ωB97M-V//ωB97X-D3(BJ) predicts that the gas-phase dissociative ionization e⁻ + SiH3(OSiMe3) → SiH2(OSiMe3)⁺ + H + 2 e⁻ (remark: not checked against measurements) has a thermochemical reaction threshold ΔE(0 K) of 10.51 eV. r2SCAN+rVV10 predicts that a pseudomorphic Zn film on Cu(111) (1-monolayer film) has a workfunction of 4.62 eV, a minimum first-layer–substrate Cu distance of 2.66 Å, a Bader charge per atom in the first layer of 0.05 e and an absolute Hirshfeld spin moment per atom of the top layer of 0.00 μ_B.